First-principles data

the gas-phase reaction ZnCl(NEt2) → ZnHCl + EtN=CHMe by transition-state theory on r2SCAN-D4//PBE0-D3(BJ) (remark: not checked against measurements) → log10 k_uni (s⁻¹) in the high-pressure limit at 200 °C -5.1, log10 k_uni (s⁻¹) in the high-pressure limit at 300 °C -1.8, log10 k_uni (s⁻¹) in the high-pressure limit at 400 °C 0.5
gas-phase reaction SnH3(OtBu) → SnH2 + tBuOH by transition-state theory on ωB97M(2)//PBE0-D3(BJ) (remark: not checked against measurements) → log10 k_uni (s⁻¹) in the high-pressure limit at 200 °C -8.8, log10 k_uni (s⁻¹) in the high-pressure limit at 300 °C -4.9, log10 k_uni (s⁻¹) in the high-pressure limit at 400 °C -2.2
gas-phase reaction AlCl2(OMe) → AlHCl2 + HCHO by transition-state theory on ωB97M-V//PBE0-D3(BJ) (remark: not checked against measurements; the saddle lies below the separated products) → log10 k_uni (s⁻¹) in the high-pressure limit at 200 °C -7.3, log10 k_uni (s⁻¹) in the high-pressure limit at 300 °C -3.7, log10 k_uni (s⁻¹) in the high-pressure limit at 400 °C -1.2
gas-phase reaction Sc(iBu)3 → ScH(iBu)2 + Me2C=CH2 by transition-state theory on PBE0-D3(BJ) (remark: not checked against measurements; the saddle lies below the separated products) → log10 k_uni (s⁻¹) in the high-pressure limit at 200 °C 5.6, log10 k_uni (s⁻¹) in the high-pressure limit at 300 °C 6.9, log10 k_uni (s⁻¹) in the high-pressure limit at 400 °C 7.9
the gas-phase reaction SnCl3(OEt) → SnCl3(OH) + C2H4 by transition-state theory on PBE0-D3(BJ) (remark: not checked against measurements) → log10 k_uni (s⁻¹) in the high-pressure limit at 200 °C -12.2, log10 k_uni (s⁻¹) in the high-pressure limit at 300 °C -7.5, log10 k_uni (s⁻¹) in the high-pressure limit at 400 °C -4.2
gas-phase reaction InH2(NiPr2) → InH3 + iPrN=CMe2 by transition-state theory on ωB97M-V//PBE0-D3(BJ) (remark: not checked against measurements) → log10 k_uni (s⁻¹) in the high-pressure limit at 200 °C -0.5, log10 k_uni (s⁻¹) in the high-pressure limit at 300 °C 1.9, log10 k_uni (s⁻¹) in the high-pressure limit at 400 °C 3.6
gas-phase reaction Pb(OiPr)2 → Pb(OH)(OiPr) + propene by transition-state theory on ωB97M-V//PBE0-D3(BJ) (remark: not checked against measurements) → log10 k_uni (s⁻¹) in the high-pressure limit at 200 °C -14.8, log10 k_uni (s⁻¹) in the high-pressure limit at 300 °C -9.9, log10 k_uni (s⁻¹) in the high-pressure limit at 400 °C -6.4
gas-phase reaction Be(NEt2)2 → BeH(NEt2) + EtN=CHMe by transition-state theory on r2SCAN-D4//PBE0-D3(BJ) (remark: not checked against measurements; the saddle lies below the separated products) → log10 k_uni (s⁻¹) in the high-pressure limit at 200 °C -4.0, log10 k_uni (s⁻¹) in the high-pressure limit at 300 °C -1.0, log10 k_uni (s⁻¹) in the high-pressure limit at 400 °C 1.1
the gas-phase reaction Se(NiPr2)2 → SeH(NiPr2) + iPrN=CMe2 by transition-state theory on CCSD(T)//PBE0-D3(BJ) (remark: not checked against measurements) → log10 k_uni (s⁻¹) in the high-pressure limit at 200 °C -4.0, log10 k_uni (s⁻¹) in the high-pressure limit at 300 °C -1.0, log10 k_uni (s⁻¹) in the high-pressure limit at 400 °C 1.2
gas-phase reaction PH2(iPr) → PH3 + propene by transition-state theory on ωB97M-V//PBE0-D3(BJ) (remark: not checked against measurements) → log10 k_uni (s⁻¹) in the high-pressure limit at 200 °C -19.2, log10 k_uni (s⁻¹) in the high-pressure limit at 300 °C -13.5, log10 k_uni (s⁻¹) in the high-pressure limit at 400 °C -9.4
the gas-phase reaction SiMe3(OEt) → SiMe3(OH) + C2H4 by transition-state theory on ωB97M-V//PBE0-D3(BJ) (remark: not checked against measurements) → log10 k_uni (s⁻¹) in the high-pressure limit at 200 °C -16.2, log10 k_uni (s⁻¹) in the high-pressure limit at 300 °C -10.9, log10 k_uni (s⁻¹) in the high-pressure limit at 400 °C -7.2
gas-phase reaction GaMe2(NHEt) → GaMe2(NH2) + C2H4 by transition-state theory on PBE0-D3(BJ) (remark: not checked against measurements; a lower saddle may have been missed) → log10 k_uni (s⁻¹) in the high-pressure limit at 200 °C -17.6, log10 k_uni (s⁻¹) in the high-pressure limit at 300 °C -12.1, log10 k_uni (s⁻¹) in the high-pressure limit at 400 °C -8.3
gas-phase reaction BiH2(OEt) → BiH2(OH) + C2H4 by transition-state theory on PBE0-D3(BJ) (remark: not checked against measurements) → log10 k_uni (s⁻¹) in the high-pressure limit at 200 °C -12.5, log10 k_uni (s⁻¹) in the high-pressure limit at 300 °C -7.9, log10 k_uni (s⁻¹) in the high-pressure limit at 400 °C -4.7
gas-phase reaction AlEtCl2 → AlHCl2 + C2H4 by transition-state theory on ωB97M-V//PBE0-D3(BJ) (remark: not checked against measurements) → log10 k_uni (s⁻¹) in the high-pressure limit at 200 °C -5.0, log10 k_uni (s⁻¹) in the high-pressure limit at 300 °C -1.9, log10 k_uni (s⁻¹) in the high-pressure limit at 400 °C 0.3
gas-phase reaction Pb(OMe)2 → PbH(OMe) + HCHO by transition-state theory on PBE0-D3(BJ)//ωB97M-V (remark: not checked against measurements; the saddle lies below the separated products) → log10 k_uni (s⁻¹) in the high-pressure limit at 200 °C -0.8, log10 k_uni (s⁻¹) in the high-pressure limit at 300 °C 1.7, log10 k_uni (s⁻¹) in the high-pressure limit at 400 °C 3.4
gas-phase reaction W(OtBu)6 → W(OH)(OtBu)5 + Me2C=CH2 by transition-state theory on ωB97M(2)//ωB97M-V (remark: not checked against measurements) → log10 k_uni (s⁻¹) in the high-pressure limit at 200 °C -8.1, log10 k_uni (s⁻¹) in the high-pressure limit at 300 °C -4.3, log10 k_uni (s⁻¹) in the high-pressure limit at 400 °C -1.7